{"formula": "C segregated at the Σ5 (310)[001] symmetric tilt grain boundary in fcc Au", "case": "1 solute atom per 0.54 nm²", "xc": "RPBE", "remark": "only its sign in r2SCAN was checked against measurements; may depend strongly on the coverage", "ΔW_sep per solute atom (Rice-Wang), solute at the most stable site of either fracture surface, negative for embrittlement [eV]": -0.31}
{"formula": "clean (110) surface of tantalum", "case": "F atom (in F3Si; bonded to Si) of reacted SiF4 (split into F3Si (on Ta) and F (on Ta)), surface coverage 0.81 nm⁻²", "xc": "RPBE ΔSCF on r2SCAN+rVV10 geometries", "remark": "not checked against measurements; other products may be lower", "BE(F 1s) + Φ(adsorbate-free surface) − BE(F 1s, F bonded to Si in SiF4 gas) [eV]": -3.82}
{"formula": "TiN(111) slab capped by a complete layer of NH in place of the next N plane", "case": "S atom (in CH3O3S, which has no bond to the surface; bonded to 3 O and C) of reacted MeSO3H (split into CH3O3S (with no bond to the surface) and H (on N)), surface coverage 1.08 nm⁻²", "xc": "RPBE ΔSCF on r2SCAN+rVV10 geometries", "remark": "not checked against measurements; an idealized termination; other products may be lower; the hole is probably overscreened in this small cell", "core-level S 2p3/2 binding-energy shift (relative to S bonded to 3 O and C in gaseous MeSO3H, after adding the adsorbate-free surface's work function) [eV]": -4.42}
{"formula": "Si-terminated NbSi2(10-12) with one Nb atom 4.1 Å below the surface replaced by Ir", "xc": "r2SCAN+rVV10 on rescaled rev-vdW-DF2 geometries", "remark": "the same calculation in rev-vdW-DF2 missed its lab check on pure metals", "substitutional formation energy E_form (Ir supplied by solid iridium, Nb removed to solid niobium) [eV]": 1.08}
{"formula": "trimethylsilylated α-cristobalite SiO2(101) (2.4 OSiMe3/nm², 2.4 OH/nm²)", "case": "band of the rock of CH3 bonded to Si (the highest in wavenumber of 3 such; one mode per cell) at the reacting site after the step O-H* + HfCl4 → O-HfCl3* + HCl, 1.6 nm² surface cell", "xc": "DFT-PBEsol", "remark": "not checked against measurements; one of several forms of this termination; the product may have lower forms; rough, from few k-points", "IR intensity per cell summed over both in-plane directions [km/mol]": 120}
{"formula": "CH3CHI/Ir(111) (methylcyclopentadienyl precoverage 1.9 nm⁻²)", "case": "supercell area of 1.61 nm²", "xc": "RPBE//rev-vdW-DF2", "remark": "the same calculation in rev-vdW-DF2 missed its lab check on clean surfaces", "formation energy referenced to gas-phase CH4, HI and H2 [eV]": 2.32}
{"formula": "As dangling bond with one As, one Ga and one In back-bond near the Al2O3/As-terminated In0.5Ga0.5As(001) interface", "case": "1.4 Å into the In0.5Ga0.5As from interface 2, the lower As-terminated (001) face of In0.5Ga0.5As against Al2O3, total charge 0, reaction: among the atoms of As-Cl + H2O, a step that breaks As-Cl, Al-O, Al-O and O-H and forms As-O, O-H, O-Al, Al-Cl and Al-O", "xc": "DFT-HSE06", "remark": "one path at one site in one model; a more direct path may be much lower; an end point may not be fully relaxed; more than one step, with one saddle converged; not checked against measurements", "transition-state energy relative to the isolated neutral passivated site and gas-phase H2O [eV]": 1.38}
{"formula": "fluorinated α-Al2O3(0001), with 15.3 bridging F per nm², then modified (O replaced by 2 F: 0.7 per nm²)", "case": "recoil ejection of AlF from the surface, kick along the outward normal to the group AlF as a whole with ligands that it shared with its neighbours, which has 2 Al-O, 3 Al-F and 1 F-Al bonds to the surface and whose Al lies 3.50 Å below the highest atom, 1.37 nm² cell at 0 K, one trajectory after a recoil of 13.75 eV, the departing fragment being the kicked atoms with any ligands that hung on them, less any that have broken away", "xc": "r2SCAN molecular dynamics", "remark": "may be off, as the trajectory didn't conserve energy well", "rise of the departing fragment at 81.6 fs [Å]": 3.53, "rise of the departing fragment at 102.02 fs [Å]": 4.04, "rise of the departing fragment at 131.64 fs [Å]": 4.52, "rise of the departing fragment at 165.58 fs [Å]": 5.01, "rise of the departing fragment at 365.52 fs [Å]": 5.52}
{"formula": "amorphous In-Ga-Zn-O (In:Ga:Zn = 1:1:2)", "case": "O atom (of a hydroxyl; neighbours Zn at 1.90 Å (which has 4 O), Zn at 2.03 Å (4 O), Zn at 2.19 Å (4 O); H at 1.001 Å; 1.0 Å from the defect) at interstitial H (charge -1; as a hydroxyl; nearest metals Zn at 2.4 Å, Zn at 2.5 Å, Zn at 2.6 Å, Zn at 2.7 Å and In at 2.8 Å)", "xc": "r2SCAN ΔSCF", "remark": "a learned potential made the glass; it may ionize in a larger cell; metals trap two of the electrons, and in HSE06 such forms are almost never as stable as charge +1; without the cell's charged background, about 0.2 eV higher per unit of positive charge", "ΔBE(O 1s) relative to the O mean in the defect-free film [eV]": 0.48}
{"formula": "pristine GaN (10-10) facet", "case": "Mg atom (bonded to 4 C, and to 2 N of the surface) of intact adsorbed MgCp2, surface coverage 1.01 nm⁻²", "xc": "HSE06 ΔSCF on r2SCAN+rVV10 geometries", "remark": "its lab check passed, but had no case like this; partly dissociated, with a bond stretched by over 18%; its calibration, in a metal, may not carry over", "EB(Mg 2p3/2) (adsorbate-free surface E_vac = 0, calibrated to one experimental line) [eV]": 55.86}
{"formula": "bare Re(0001)", "case": "ordered monolayer of the amine C18H39N (R-NH2 → RNH2*, R = octadecyl)", "xc": "r2SCAN+rVV10 on rev-vdW-DF2 geometries", "remark": "not checked against measurements; a small difference, which magnifies errors", "energy change per molecule added on taking the packing density from 3.81 to 4.36 per nm² (negative if energy is released) [eV]": -1.2, "energy change per molecule added on taking the packing density from 4.36 to 5.08 per nm² (negative if energy is released) [eV]": -1.7}
{"formula": "non-crystalline Ga-Zn oxide of metal composition Ga:Zn = 5:1", "case": "O atom (bonded to 3 Ga; 3.32 Å from the defect) at an O vacancy (charge 0; the missing O was bonded to 2 Ga and 1 Zn; nearest metals Zn at 1.6 Å, Ga at 1.7 Å, Ga at 1.7 Å, Ga at 3.2 Å and Ga at 3.7 Å)", "xc": "HSE06 on r2SCAN geometries", "remark": "such values missed their lab check; a learned potential made the glass", "C_Q(¹⁷O) [MHz]": 5.00}